| Crystal | Symmetry | System | Functional | Density of states within about 0.2 eV of the Fermi energy [states/eV per atom] |
|---|---|---|---|---|
| TaScC$_2$(11-20) slab | R-3m | 4.8 Å slab | DFT-PBEsol | 0.481 |